zirconium titanium carbide ZrTi2C3 (space group I4/mmm) by HISS -> N(E) within ~0.2 eV of EF 0.086 states/eV per atom
cadmium silicon phosphide (space group I-42d), (110)-oriented surface, 14.0 Å slab by PBEsol -> calculated energy gap 1.1 eV [experiment: bulk CdSiP2 (chalcopyrite, I-42d): band gap 2.2 eV (298 K)]
Hf4Ir3Cu intermetallic (space group I4/mmm), substitutional manganese impurity at the iridium site (MnIr) (8-fold site), 1 of 12 replaced by r²SCAN -> N(E) within ~0.4 eV of EF 0.520 states/eV per atom
titanium diselenide (space group R-3m), atomically thin sheet, layer count 3 by LDA -> N(E) within ~0.2 eV of EF 0.304 states/eV per atom
InGa3TeSe3 (space group P1), substitutional phosphorus impurity at the selenium site (PSe) (site 6 of 6), 1 of 12 replaced by HSE06+D3(BJ) (remark: doubtful) -> net spin magnetization integrated over the cell 0.500 μ_B, maximum local spin moment 0.151 μ_B
M'-YTaO4 (space group P2/c), Pb substituting for Y, 1 in 4 by LDA (remark: doubtful: it includes the strain energy of another functional's geometry) -> substitution energy E_sub 8.4 eV
chalcopyrite CuBS2, substitutional mercury impurity at the boron site (HgB), 1 of 10 replaced by PET-OMat-S (machine-learned potential) -> substitution energy E_sub 1.6 eV
La2Rh4CuSn3 (space group P-4m2), neutral Sn interstitial, 30-atom cell by HSE06 -> N(E) within ~0.4 eV of EF 0.419 states/eV per atom
Nb5Mn (space group P4/mmm), (101) surface, 9.1 Å film by HISS -> electron work function 3.4 eV
LaNiO6I (space group P312), (11-20)-oriented surface, 5.2 Å slab by SOGGA -> maximum local spin moment 0.898 μ_B
rutile vanadium dioxide (space group P4_2/mnm), (110)-oriented surface, 6.4 Å slab by PBEsol+SOC (remark: doubtful: it includes the strain energy of another functional's geometry) -> surface energy γ 0.4 J/m2
Y4ZnAl3 intermetallic (space group P4/mmm), (110)-oriented surface, 12.4 Å slab by r2SCAN+SOC -> electron work function 3.5 eV
Ca4NBiSe (space group Cmcm), substitutional tin impurity at the bismuth site (SnBi), 1 of 4 replaced by MGGAC -> net spin magnetization integrated over the cell 0.998 μ_B, maximum local spin moment 0.338 μ_B
beta-lutetium pyrosilicate, substitutional rhodium impurity at the silicon site (RhSi), doped with 16.7% rhodium by HSE06 -> a 6.698 Å, b 8.901 Å, length of lattice vector c 4.869 Å, doped-site bond distance d_avg, averaged over the 4 nearest neighbours 1.880 Å, atomic volume change ΔΩ/Ω0 2.437 %
Y2TeSe (space group P4mm) by OFR2 -> N(E) within ~0.2 eV of EF 0.467 states/eV per atom, Fermi-surface average of vF 5.571 10⁵ m/s
platinum aluminum silicide Pt5AlSi (space group P4/mmm), substitutional cadmium impurity at the aluminum site (CdAl), 1 of 4 replaced by BLYP (remark: doubtful: it includes the strain energy of another functional's geometry) -> substitution energy E_sub 2.0 eV
Ti5NbC2N4 (space group P3m1), neutral carbon vacancy (VC) (site 2 of 2), vs. pure elements, 48 atoms/cell by PBEsol -> formation energy 1.0 eV
Ca2AgAl7 intermetallic (space group P4mm), neutral aluminum vacancy (VAl) (site 4 of 5), vs. pure elements, 40 atoms/cell by r2SCAN+SOC -> formation energy 1.5 eV
FrRb2TaTe4 (space group I-42m) by PBEsol -> E_f -0.7 eV/atom
NbRh intermetallic (space group Pmma), (100)-oriented surface, 13.6 Å slab by LDA (remark: doubtful: it includes the strain energy of another functional's geometry) -> surface energy γ 2.6 J/m2
SrB2C2 (space group I4/mcm) by GAM -> Hill shear modulus 92.35 GPa, aggregate Young's modulus Y (VRH) 223.7 GPa, elastic modulus C11 381.2 GPa, elastic modulus C12 180.5 GPa, elastic modulus C13 16.40 GPa
Sn5Ge3Si4 (space group Pm), substitutional bismuth impurity at the tin site (BiSn) (site 5 of 5), 1 of 10 replaced by PBEsol -> N(E) within ~0.4 eV of EF 0.197 states/eV per atom
Ce2N2Se (space group P-3m1), (10-11)-oriented surface, 15.1 Å slab by PBEsol -> surface energy γ 1.3 J/m2
RuCu3S4 (space group I-42m), neutral Cu-on-Ru antisite, 32-atom cell, from the pure elements by LDA (remark: doubtful: it includes the strain energy of another functional's geometry) -> formation energy 0.6 eV
zirconium rhodium arsenide ZrRhAs (space group Pnma), (010)-oriented surface, 3.9 Å slab by r2SCAN+D3(BJ)+SOC -> N(E) within ~0.2 eV of EF 0.705 states/eV per atom
Ti5Co4Cu (space group P4/mmm) by PET-OMat-S (machine-learned potential) -> elastic modulus C44 57.57 GPa, Poisson's ratio (Hill) 0.354, polycrystalline longitudinal sound velocity 5.619 km s⁻¹, shear sound speed (polycrystalline) 2.675 km s⁻¹, Debye characteristic temperature from elastic data 376.3 K
WMo3Se6Te2 (space group Cm), substitutional bromine impurity at the selenium site (BrSe) (site 6 of 6), 1 of 12 replaced by HSE06+D3(BJ) (remark: doubtful: it includes the strain energy of another functional's geometry) -> substitution energy E_sub 1.3 eV
AgIn2Te3I (space group P1), neutral Te vacancy (next to 3 In), 28-atom cell, from the pure elements by LDA (remark: doubtful: it includes the strain energy of another functional's geometry) -> formation energy 2.1 eV
BeZnSeTe (space group P3m1) by HSE06 -> calculated energy gap 2.4 eV
La5As4Bi (space group R-3m), neutral lanthanum vacancy (VLa) (site 2 of 3), vs. pure elements, 40 atoms/cell by r²SCAN -> formation energy 6.0 eV
α-UO3 (space group P-3m1), neutral U vacancy, 36-atom cell by PBEsol+SOC -> net spin magnetization integrated over the cell 5.924 μ_B, maximum local spin moment 0.523 μ_B, magnitude of the largest atomic orbital magnetic moment 0.048 μ_B
Ta2NbAl9 intermetallic (space group I4/mmm), substitutional lead impurity at the aluminum site (PbAl) (site 4 of 4), 1 of 36 replaced by MVS -> N(E) within ~0.4 eV of EF 0.144 states/eV per atom